DFT results

We ran DFT-r2SCAN on a (114)-oriented EuBi2O4Br surface (No. 123) (top layer BiO2, then EuBr) and found that its calculated gap at face is 0.47 eV.